DFT results

crystal & case & theory & remark & slab KE at t = 508.3 fs [eV] \\
\hline
amorphous SiO$_2$ surface with a free OH density of 1.4 nm⁻² & one impact of a neutral 50 eV Ar atom, incident at 55° from the normal, on a line that passes 1.36 Å from O 3.6 Å below the top and 1.60 Å from O 4.2 Å below the top, slab at 0 K, depths below the host's highest atom, negative above it & r²SCAN molecular dynamics & the total energy wasn't well conserved; one trajectory, not a mean; a learned potential made the glass & 7.26 \\